Simulation summary

r2SCAN run on gamma-Ag3SI finished: computed least direct gap = 1.40 eV, computed band gap with spin-orbit coupling = 0.84 eV; vs experiment: Ag3SI (α, Im-3m): optical gap = 1.47 eV (298 K, quenched, photoacoustic spectroscopy); Ag3SI (β, Pm-3m): optical gap = 1.11 eV (298 K, annealed, photoacoustic spectroscopy)
r2SCAN+U run on CoV2O10P2 in P21/c finished: computed least direct gap = 1.76 eV